Simulation summary

Ba4Cu8SnBiAs6 in I-42m / r²SCAN / DOS near EF (about ±0.4 eV): 0.331 states/eV per atom
wolframite-type FeNbO4, biaxial ε∥ = -1%, (001) plane / HSE / largest local magnetic moment (spin contribution): 4.235 Bohr magnetons
Cs3RbOBr2 in Immm / LDA / heat of formation: -1.71 eV/atom
TaNbIr6 in P-6m2, biaxial ε∥ = +4.5%, (0001) plane / vdW-DF-C09 / DOS near EF (about ±0.2 eV): 0.472 states/eV per atom
InGa3P2Sb2 in Cmm2, +1.5% uniaxial strain along [100] / r²SCAN / ΔE vs. the undeformed cell: 1.624 meV per atom / axial stress under uniaxial loading (tensile positive): 1.393 GPa
CrFe5Tl2 in I4/mmm / GGA-PBEsol / incompressibility: 132 GPa
Bi2Si3Se9 in P63/m / TASK / calculated electronic band gap: 2.27 eV
K2ZrBr5Cl in I4mm / r²SCAN (remark: doubtful) / directionally averaged hole effective mass (harmonic mean): 1.118 m₀